According to a mean-field microkinetic model on optB88-vdW//rev-vdW-DF2 (worse than guessing on published processes), thermal ALD of W on W(110) from WOF4, then Zn(C2H5)2 (doses: 10 Pa for 2 s then 100 Pa for 10 s, with 5 s purges) (remark: this model missed its lab check; saturation is unsure, as dense layers rebuild the surface; no growth of W, with solid C favoured; that may be false, as this functional puts deposition too far uphill; the outcome rests on a by-product's vapour pressure, which is very unsure) has a net W GPC at 200 °C of 0.00 atoms/nm².